First-principles data

We ran transition-state theory on rev-vdW-DF2//r²SCAN+rVV10 on the reaction O-H* + InMe3 → O-InMe2* + CH4 (first ligand exchange) on β-Si3N4(0001) with respective OH and NH surface densities of 6.0 and 6.0 nm⁻² (1.50 nm² surface cell) (remark: r2SCAN+rVV10 missed its lab check on barriers) and found that its log_10 k(300 °C) for barrier crossing by the adsorbed reactant (k in s⁻¹) is 9.7 and its log_10 k(400 °C) for barrier crossing by the adsorbed reactant (k in s⁻¹) is 10.3.